Compound & Case & Theory & Remark & Smallest principal static dielectric constant εs,min & Intermediate principal static dielectric constant & Highest principal value of the static permittivity tensor \\
\hline
perovskite-phase SrZrO3 with 1 scandium and 1 niobium co-substituted for zirconium in every 8 formula units & lowest-energy configuration located, stress-free, space-group symmetry P-1, apc ≤ bpc ≤ cpc, clamped single domain at 0 K & DFT-LDA & the same calculation in r2SCAN+rVV10 missed its lab check & 35.2 & 35.8 & 39.5 \\
Ruddlesden-Popper Sr5Ti4O13 with 1 Al for Ti and 1 Nb for Ti in 2 formula units & lowest arrangement found, stress-free, space group C2, the ideal Ruddlesden-Popper cell's axes a ≤ b, single domain at 0 K and fixed strain & DFT-LDA & the same calculation in r2SCAN+rVV10 missed its lab check & 31.0 & 117 & 121 \\